Calculated properties

Task: estimate the r2SCAN ΔSCF on r2SCAN+rVV10 geometries result for a surface Al atom (bonded to 3 O, and to F of the adsorbate; 0.2 Å above the adsorbate-free surface's top heavy atom) beside intact adsorbed CF4 on bare α-Al2O3(0001) (coverage 0.73 per nm²) (remark: its lab check passed, but had no case like this; its calibration, in a metal, may not carry over).
Answer: BE(Al 2p3/2) relative to E_vac of the surface prior to adsorption (single-line experimental calibration) 79.09 eV